Compound, Symmetry, Theory, Result
Mg(NH3)2Cl2, "C2/m, monoclinic", r2SCAN+rVV10, "m*_DOS (electrons) 0.42 m₀; effective DOS N_c (T = 300 K) 6.7e+18 cm⁻³; energy separation to the next conduction band 1.60 eV; valence-band hole effective mass 1.4 m₀; m*_DOS,h 1.6 m₀; N_v at room temperature 5e+19 cm⁻³"
Ta5Sb4, "I4/m, tetragonal", r2SCAN, mean Bader basin volume V_Bader of Ta 16.9 Å^3; mean Bader basin volume V_Bader of Sb 26.2 Å^3
Ca6Te5, C2/m, r2SCAN+rVV10, nearest-neighbour bond length d(Ca–Te) 3.13 Å
Mg3Au3Zn2, "Immm, orthorhombic", r2SCAN, interband ε_2 at 3 eV 5.0; interband ε_2 at 5 eV 2.7